Computed values

Task: estimate the r²SCAN-D4//ωB97X-D3(BJ) result for the gas-phase dissociative ionization e⁻ + Mo(PhEt)(CO) → Mo(CO) + PhEt⁺ + 2 e⁻ (PhEt: ethylbenzene) (remark: not checked against measurements; the double hybrid and the other functionals disagree).
Answer: thermochemical threshold energy at 0 K 11.00 eV

Q: What does r²SCAN+rVV10 give for C-substituted ZrO2 with the tetragonal P42/nmc structure and an C cation fraction of 3.12% (σ = 0, single SQS configuration, Zr31CO64) (remark: this method missed its lab check)?
A: The energy relative to the polar Pca21 phase is 22.4 meV per formula unit.

Task: estimate the transition-state theory on HSE06-D3(BJ)//r²SCAN+rVV10 result for the reaction O-H* + HfCp2Cl2 → O-Hf(C5H5)Cl2* + CpH (HfCp2Cl2 = dichlorobis(cyclopentadienyl)hafnium) at a full inhibitor layer of aniline (bound by aniline + OH* → C6H6N* + H2O; 4.2 per nm²), less one molecule per cell, on non-crystalline HfO2 with 6.7 surface OH groups per square nanometer (1.19 nm² slab cell, gas phase at 10 Pa) (remark: not checked against measurements; from a constrained structure, not a true saddle; one patch of a glass that a learned potential made; with estimated vibrations).
Answer: log10 of the rate constant of the reaction from the adsorbed state in s⁻¹ (250 °C) -13.0

Q: What does scalar-relativistic CCSD(T) give for the As + Kr system (two neutral atoms in free space) (lowest-lying state found, measured from the free-atom dissociation limit) (remark: not checked against measurements)?
A: The interaction energy (3.25 Å apart) is 0.140 eV, the interaction energy (3.5 Å apart) is 0.050 eV and the interaction energy (3.75 Å apart) is 0.010 eV.

Q: What does optB88-vdW//r²SCAN+rVV10 give for the reaction O-H* + Ru(EtCp)(dmpd) → O-Ru(dmpd)* + EtCpH (Ru(EtCp)(dmpd) = (2,4-dimethylpentadienyl)(ethylcyclopentadienyl)ruthenium) on SiOCH model surface of methylated a-SiO2 (2.8 Si-CH3/nm², 1.4 OH/nm²) (surface cell area 1.45 nm²) (remark: not checked against measurements; one patch of a glass that a learned potential made; the slab may have a lower form)?
A: The reaction energy (from the separated reactants to the adsorbed products) is -0.17 eV, the reaction energy (from the separated reactants to the separated products) is 1.59 eV and the desorption energy of the gaseous product is 1.76 eV.

Q: What does TASK give for interstitial H near the a-HfO2/a-SiO2 interface (distance to interface 2 = 0.7 Å, in a-SiO2, CN(O) = 1 at q = +1, CN(Hf) = 1 at q = -1) (remark: one site in one model; a metastable level in HSE06; the H stays a proton, with its electrons on the stack's own atoms; its depth differs with its charge; the same calculation in HSE06 missed its lab check)?
A: The transition level above valence band of amorphous HfO2 (+1/0) is 4.80 eV and the transition level above valence band of amorphous HfO2 (0/-1) is 1.39 eV.

Task: estimate the transition-state theory on HSE06-D3(BJ)//r²SCAN+rVV10 result for the reaction PH2* → PH* + H* (decomposition of an adsorbed fragment; the group's H moves to a surface Si atom that is two bonds from its site, and its P atom bonds to a surface Si atom that is two bonds from its site) at the two atoms of one dimer (Si-PH2 and Si-H) on Si(001) 2×1 surface without co-adsorbates (2.36 nm² supercell) (remark: r2SCAN+rVV10 missed its lab check on barriers; a bare dimer is flat rather than buckled in some state; a spin crossing wasn't calculated).
Answer: log10 of the rate constant of crossing the barrier in s⁻¹ (400 °C) 4.7, log10 of the rate constant of crossing the barrier in s⁻¹ (600 °C) 6.5, log10 of the rate constant of crossing the barrier in s⁻¹ (800 °C) 7.7 and log10 of the rate constant of crossing the barrier in s⁻¹ (1000 °C) 8.5

Q: What does r²SCAN ΔSCF on r²SCAN+rVV10 geometries give for a C atom (bonded to O and 2 C, and to O of the surface) of intact adsorbed acetylacetone (enol) on (111) surface of iridium with 25% of its fcc hollows occupied by oxygen in a 2×2 superstructure (adsorbate coverage of 0.98 per nm²) (remark: its lab check passed, but had no case like this; a bond of the surface opens)?
A: The core-level C 1s binding energy (from the Fermi level, calibrated to one measured line) is 286.64 eV.

Q: What does PBEsol on r²SCAN geometries give for the γ-line for a rigid shift of 1/3[-1-123] on the (11-22) plane of hexagonal rhenium (Re) in No. 194 (remark: not checked against measurements)?
A: The unstable stacking fault energy (relaxed only along the normal) is 3056 mJ/m².

Q: What does r²SCAN+rVV10 give for HfO2 with the monoclinic P21/c structure, Y acceptors on 6.25% of the cation sublattice, O-site vacancies (1.56%) providing charge compensation (lattice-matched to the polar phase's (111) plane under +2% biaxial strain, own minimum-energy orientation, cation disorder from a single Hf30Y2O63 SQS)?
A: The effective coordination number of Y is 6.2, the mean bond length of Y is 2.238 Å, the effective coordination number of Hf is 6.6, the mean bond length of Hf is 2.122 Å, the effective coordination number of O is 3.4 and the mean bond length of O is 2.125 Å.

Task: estimate the r²SCAN+rVV10 result for Hf0.5Zr0.5O2 with the monoclinic P21/c structure, Pb acceptors on 6.25% of the cation sublattice, O-site vacancies (3.12%) providing charge compensation (σ = 0, single SQS configuration, Hf15Zr15Pb2O62) (remark: not checked against measurements).
Answer: theoretical band gap (counting any defect levels) 3.32 eV

Q: What does DFT (r2SCAN) give for zinc on the gallium site in wurtzite gallium(III) nitride in No. 186 (spin state with total moment 1 μB for defect charge 0 and 0 μB for defect charge -1) (remark: depends on the cell's size; such values missed their lab check)?
A: The relaxation energy (charge 0, from the geometry of charge -1) is 0.17 eV, the Huang Rhys factor (charge 0, from the geometry of charge -1) is 2.4, the effective phonon energy (charge 0, along the 0/-1 configuration coordinate) is 33 meV, the relaxation energy (charge -1, from the geometry of charge 0) is 0.18 eV, the Huang Rhys factor (charge -1, from the geometry of charge 0) is 2.6 and the effective phonon energy (charge -1, along the 0/-1 configuration coordinate) is 40 meV.

Task: estimate the r²SCAN+rVV10 on rescaled rev-vdW-DF2 geometries result for the Pd(111) slab with a single Sn-for-Pd substitution at 4.5 Å depth (remark: the same calculation in rev-vdW-DF2 missed its lab check on pure metals).
Answer: substitution energy (Sn taken from solid α-Sn, Pd returned to solid Pd) -2.38 eV

Task: estimate the r²SCAN molecular dynamics result for a lattice N atom given an initial recoil energy in disilicon dinitride oxide (Si2N2O) (single 17.2 eV recoil event, 200-atom sinoite supercell with a > b > c at 0 K, struck atom 3-fold coordinated by Si, momentum along [0.34 0.45 -1], at 51° to the direction of a bonded atom, initial line of flight passing 1.3 Å from the Si atom 1.1 Å ahead).
Answer: closest O-Si approach in the cell 1.54 Å and closest Si-Si approach in the cell 2.58 Å

Q: What does ωB97X-D3(BJ) give for the gas-phase abstraction Ru(PhEt)(chd) + CH3 → Ru(cyclo[C(CHCH3)CHCHCHCHCH])(chd) + CH4 (PhEt: ethylbenzene, chd: 1,3-cyclohexadiene)?
A: The reaction entropy at 298 K and 1 bar is -1.7 J/(mol K) and the zero-point contribution to the reaction enthalpy is 2.7 kJ/mol.

Q: What does DD-PBE0 give for substitutional F on the O site in amorphous Ga-Zn-O (Ga:Zn = 2:1) (at an O site with original Ga–O bond lengths of 1.89, 1.93 and 1.96 Å, E_F at the CBM, referenced to ½F2 and ½O2) (remark: a learned potential made the glass; not checked against measurements; one site in one model)?
A: The formation energy (charge +1) is 0.04 eV.

Task: estimate the BEEF-vdW on rev-vdW-DF2 geometries result for an ordered monolayer of the alkyne C14H26 (R-C≡CH → RCC* + ½ H2, R = dodecyl) on bare Ru(0001) (4.54 molecules per nm², 2 per cell) (remark: not checked against measurements).
Answer: reaction energy per molecule (from the uncoated surface and the gas, negative if favourable) -2.71 eV and work function of the uncoated surface 5.23 eV

Task: estimate the optB88-vdW//rev-vdW-DF2 result for Al(C2H5)3 adsorbed on the Al/Ni-terminated NiAl(110) surface (remark: the same calculation in rev-vdW-DF2 missed its lab check).
Answer: adsorption energy (negative if bound) -1.25 eV and formation energy (against Al(s), CH4(g) and H2(g)) 2.95 eV

Task: estimate the DFT (r2SCAN) result for a missing-atom defect in the (111) surface of a bcc Mo crystal (larger 135-site slab cell, bulk-terminated surface) (remark: this method missed its lab check on pure metals' adatoms; this ideal face wouldn't be stable in equilibrium; uses lower magnetic states in which it wasn't relaxed).
Answer: migration barrier 1.63 eV

Task: estimate the r²SCAN+rVV10 result for MoF6 adsorbed on O-precovered W(110) (θ = 0.5 ML, threefold hollows, 2×1 structure) (surface cell area 1.13 nm²) (remark: includes a rearrangement of the surface).
Answer: shortest distance from the molecule's F to the surface's W 2.06 Å, elongation of the molecule's most stretched Mo-F bond on adsorption 16 % and net Bader charge of the adsorbed molecule -1.34 e

Task: estimate the RPBE//rev-vdW-DF2 result for the reaction 12/7 Ni2Si(s) + NiCp2(g) → 1/7 Ni31Si12(s) + 15/2 C(s) + 5/2 CH4(g) (remark: this method missed its lab check, putting depositions too far uphill).
Answer: electronic reaction energy -4.53 eV, reaction free energy with each gas at 1 bar (200 °C) -5.20 eV, reaction free energy with each gas at 1 bar (300 °C) -5.33 eV and reaction free energy with each gas at 1 bar (400 °C) -5.45 eV

Q: What does DFT (r2SCAN) give for an In atom (bonded to 5 O; 3.95 Å from the defect) at an O vacancy holding one H (charge -1; as H on metal; the missing O was bonded to 1 In, 1 Ga and 1 Zn; nearest metals Zn at 2.0 Å, In at 2.1 Å, Ga at 2.2 Å, Ga at 2.6 Å and Ga at 2.9 Å) in a-InGaZnO4 (remark: such values missed their lab check, which had only other elements; a learned potential made the glass; it may ionize in a larger cell; metals trap two of the electrons, and in HSE06 such forms are almost never as stable as charge +1)?
A: The quadrupole coupling C_Q of ¹¹⁵In is -173 MHz and the field-gradient asymmetry η is 0.70.

Q: What does transition-state theory on optB88-vdW//r²SCAN+rVV10 give for MoCl5 adsorbed on a full inhibitor layer of pivalic acid (bound by tBuCOOH → C5H9O2* + ½ H2; 3.9 per nm²), less one molecule per cell, on clean TiN (100) facet (surface cell area 1.78 nm²) (remark: not checked against measurements; each molecule is taken to wait as the bound ion; the adsorbed precursor is ionized, so this holds only at about one per cell; with estimated vibrations)?
A: The Arrhenius activation energy of molecular desorption (400 °C) is 1.40 eV, the log10 of the rate constant of molecular desorption in s⁻¹ (250 °C) is 3.3, the log10 of the rate constant of molecular desorption in s⁻¹ (400 °C) is 6.4 and the log10 of the rate constant of molecular desorption in s⁻¹ (550 °C) is 8.3.

Q: What does DFT (r2SCAN) give for Pd on In's site in bixbyite In2O3 in Ia-3 (in its lowest form at each charge) (remark: one charge would lose its carrier to a band; not checked against measurements)?
A: The transition level above valence band (+1/0) is 1.76 eV, the pressure coefficient of the transition level's height above the valence band (+1/0) is 16 meV/GPa and the pressure coefficient of the transition level's depth below the conduction band (+1/0) is 17 meV/GPa.